DFT results

| Crystal | Case | Method | Remark | Result |
|---|---|---|---|---|
| pristine Mo(110) | S atom (bonded to 4 Mo of the surface) of adsorbed atomic S, coverage 0.89 × 10¹⁴ cm⁻² | PBEsol ΔSCF on r2SCAN+rVV10 geometries | - | S 2p3/2 core-level binding energy relative to EF (calibrated against one experimental peak) 161.80 eV |
| hydroxylated anatase TiO2 (001) facet with 4.7 singly coordinated OH groups per nm² | S atom (in CH3O3S; bonded to 3 O and C) of reacted MeSO3H (split into CH3O3S (on Ti) and H (on O)), coverage 0.78 × 10¹⁴ cm⁻² | PBEsol ΔSCF on r2SCAN+rVV10 geometries | its lab check passed, but had no case like this; the real surface's full reconstruction is left out; other products may be lower | S 2p3/2 binding energy (referenced to the vacuum level of the adsorbate-free surface, calibrated to one measured line) 173.78 eV |
| Si(111)-2×2 with adatoms plus rest atoms, clean | S atom (in C2H5S; bonded to C, and to Si of the surface) of reacted EtSH (split into C2H5S (on Si) and H (on Si)), coverage 0.65 × 10¹⁴ cm⁻² | r2SCAN ΔSCF on r2SCAN+rVV10 geometries | its lab check passed, but had no case like this; the real surface's full reconstruction is left out; other products may be lower | S 2p3/2 binding energy (referenced to the vacuum level of the adsorbate-free surface, calibrated to one measured line) 166.76 eV |
| hydroxylated m-ZrO2(-111) slab with 4.5 bridge-bonded OH per nm² of surface | S atom (bonded to H and C, and to Zr of the surface) of intact adsorbed PhSH, coverage 0.75 × 10¹⁴ cm⁻² | HSE06 ΔSCF on r2SCAN+rVV10 geometries | its lab check passed, but had no case like this; at best metastable, as a reacted form is lower | S 2p3/2 binding energy (referenced to the vacuum level of the adsorbate-free surface, calibrated to one measured line) 168.90 eV |
| Al2O3/As-terminated In0.5Ga0.5As(001) | added S atom (bonded to 1 Ga at 2.28 Å and 1 In at 2.46 Å with an angle of 110°; 1.0 Å into the In0.5Ga0.5As from the interface) at an As dangling bond (backed by one As, one Ga and one In) with S in place of the As (charge -2; 1.0 Å into the In0.5Ga0.5As from the interface) in a stack | HSE06 ΔSCF | atoms' shifts narrowly missed their lab check; one small model of the interface; the alloy is an ordered stand-in; includes a wider rearrangement of the stack | sulfur 2p3/2 core-electron binding energy (ref. In0.5Ga0.5As VBM, single-line experimental calibration) 160.00 eV |
| pristine Cu(111) | S atom (bonded to 2 C, and to 2 Cu of the surface) of intact adsorbed Et2S, coverage 1.14 × 10¹⁴ cm⁻² | RPBE ΔSCF on r2SCAN+rVV10 geometries | its lab check passed, but had no case like this | S 2p3/2 core-level binding energy relative to EF (calibrated against one experimental peak) 163.69 eV |
| fluorinated m-HfO2(001) with 7.6 bridging F/nm² | S atom (bonded to 2 H, and to Hf of the surface; donating an H bond to O) of intact adsorbed H2S, coverage 0.95 × 10¹⁴ cm⁻² | PBEsol ΔSCF on r2SCAN+rVV10 geometries | its lab check passed, but had no case like this; one of several forms of this termination; the surface is metastable, as it has a lower form | S 2p3/2 binding energy (referenced to the vacuum level of the adsorbate-free surface, calibrated to one measured line) 169.77 eV |
| amorphous InGaZnO4 capped with amorphous Al2O3 | added S atom (bonded to 1 O at 1.71 Å, 1 In at 2.43 Å, 1 Zn at 2.57 Å and 1 Ga at 2.65 Å; 0.7 Å into the amorphous InGaZnO4 from the interface) at an O vacancy with added S (charge +2; 0.7 Å into the amorphous InGaZnO4 from the interface) in a stack | r2SCAN ΔSCF on HSE06 geometries | atoms' shifts narrowly missed their lab check; one small model of the interface; includes a wider rearrangement of the stack; atoms move off their sites | S 2p3/2 photoelectron binding energy Eb (from the a-InGaZnO4 valence-band top, scale anchored to one experimental line) 162.12 eV |